| formula | symmetry | case | theory | WF [eV] |
|---|---|---|---|---|
| ZnTa$_{3}$S$_{6}$ | No. 11 | (021) facet | DFT-PBEsol | 5.01 |
| Sc$_{2}$ON | No. 141 | (100) facet | DFT (r2SCAN) | 1.77 |
| Hf$_{4}$SbN$_{4}$Te | No. 10 | (20-1) facet | DFT (r2SCAN) | 4.76 |
| MnIrB | Cmcm | (111) surface | DFT (r2SCAN) | 4.86 |